DFT results

Calculations on BePt6Ir2Si3 (F-43m) with DFT (r2SCAN) yield a highest zone-centre line's slope with pressure of 3.88 cm⁻¹ per GPa, a highest zone-centre line's Grüneisen parameter of 2.00, a highest Raman-active line's slope with pressure of 3.88 cm⁻¹ per GPa, a least Grüneisen parameter of a zone-centre line above 50 cm⁻¹ of 0.96, a bulk modulus under hydrostatic pressure of 239 GPa and a highest vibration at Γ, without the longitudinal shift of 463 cm⁻¹.
Calculations on BePt5Rh2TiSi (I4mm) with DFT (r2SCAN) yield a highest zone-centre line's slope with pressure of 4.20 cm⁻¹ per GPa, a highest zone-centre line's Grüneisen parameter of 2.07, a highest Raman-active line's slope with pressure of 4.20 cm⁻¹ per GPa, a least Grüneisen parameter of a zone-centre line above 50 cm⁻¹ of 1.66, a bulk modulus under hydrostatic pressure of 232 GPa and a highest vibration at Γ, without the longitudinal shift of 471 cm⁻¹.
With DFT (r2SCAN), we obtain for Ta2Ti3Ge3 (P6_3/mcm) a highest zone-centre line's slope with pressure of 3.50 cm⁻¹ per GPa, a highest zone-centre line's Grüneisen parameter of 1.68, a highest Raman-active line's slope with pressure of 3.39 cm⁻¹ per GPa, a least Grüneisen parameter of a zone-centre line above 50 cm⁻¹ of 0.09, a bulk modulus under hydrostatic pressure of 156 GPa and a highest vibration at Γ, without the longitudinal shift of 327 cm⁻¹.
With DFT (r2SCAN), we obtain for B31 rhodium silicide a highest zone-centre line's slope with pressure of 3.64 cm⁻¹ per GPa, a highest zone-centre line's Grüneisen parameter of 1.68, a highest Raman-active line's slope with pressure of 3.64 cm⁻¹ per GPa, a least Grüneisen parameter of a zone-centre line above 50 cm⁻¹ of 0.28, a bulk modulus under hydrostatic pressure of 202 GPa and a highest vibration at Γ, without the longitudinal shift of 440 cm⁻¹.
With DFT (r2SCAN), we obtain for TiRu4BeSi2 (I41/amd) a highest zone-centre line's slope with pressure of 3.21 cm⁻¹ per GPa, a highest zone-centre line's Grüneisen parameter of 2.05, a highest Raman-active line's slope with pressure of 2.84 cm⁻¹ per GPa, a least Grüneisen parameter of a zone-centre line above 50 cm⁻¹ of 1.36, a bulk modulus under hydrostatic pressure of 265 GPa and a highest vibration at Γ, without the longitudinal shift of 414 cm⁻¹.
Calculations on BeCaGe (P-6m2) with DFT (PBEsol) yield a highest zone-centre line's slope with pressure of 10.33 cm⁻¹ per GPa, a highest zone-centre line's Grüneisen parameter of 1.41, a highest Raman-active line's slope with pressure of 10.33 cm⁻¹ per GPa, a least Grüneisen parameter of a zone-centre line above 50 cm⁻¹ of 0.86, a bulk modulus under hydrostatic pressure of 61 GPa and a highest vibration at Γ, without the longitudinal shift of 451 cm⁻¹.
With DFT (PBEsol), we obtain for Ni2ThSi2 (I4/mmm) a highest zone-centre line's slope with pressure of 5.18 cm⁻¹ per GPa, a highest zone-centre line's Grüneisen parameter of 2.27, a highest Raman-active line's slope with pressure of 5.18 cm⁻¹ per GPa, a least Grüneisen parameter of a zone-centre line above 50 cm⁻¹ of 1.46, a bulk modulus under hydrostatic pressure of 165 GPa and a highest vibration at Γ, without the longitudinal shift of 375 cm⁻¹.
With DFT (r2SCAN), we obtain for Cu3Ge2 (Pnma) a highest zone-centre line's slope with pressure of 4.33 cm⁻¹ per GPa, a highest zone-centre line's Grüneisen parameter of 2.04, a highest Raman-active line's slope with pressure of 4.33 cm⁻¹ per GPa, a least Grüneisen parameter of a zone-centre line above 50 cm⁻¹ of 1.12, a bulk modulus under hydrostatic pressure of 116 GPa and a highest vibration at Γ, without the longitudinal shift of 246 cm⁻¹.
With DFT (r2SCAN), we obtain for BePt6RhTiSi (I4mm) a highest zone-centre line's slope with pressure of 4.19 cm⁻¹ per GPa, a highest zone-centre line's Grüneisen parameter of 2.11, a highest Raman-active line's slope with pressure of 4.19 cm⁻¹ per GPa, a least Grüneisen parameter of a zone-centre line above 50 cm⁻¹ of 1.64, a bulk modulus under hydrostatic pressure of 233 GPa and a highest vibration at Γ, without the longitudinal shift of 463 cm⁻¹.
With DFT (PBEsol), we obtain for Cr2Ti3Ge3 (P6_3/mcm) a highest zone-centre line's slope with pressure of 3.05 cm⁻¹ per GPa, a highest zone-centre line's Grüneisen parameter of 1.58, a highest Raman-active line's slope with pressure of 2.94 cm⁻¹ per GPa, a least Grüneisen parameter of a zone-centre line above 50 cm⁻¹ of 0.91, a bulk modulus under hydrostatic pressure of 173 GPa and a highest vibration at Γ, without the longitudinal shift of 336 cm⁻¹.
Calculations on SnGa2Tc (P4_2/mnm) with r²SCAN+rVV10 yield a highest zone-centre line's slope with pressure of 3.80 cm⁻¹ per GPa, a highest zone-centre line's Grüneisen parameter of 1.33, a highest Raman-active line's slope with pressure of 5.60 cm⁻¹ per GPa, a least Grüneisen parameter of a zone-centre line above 50 cm⁻¹ of -2.55, a bulk modulus under hydrostatic pressure of 110 GPa and a highest vibration at Γ, without the longitudinal shift of 314 cm⁻¹.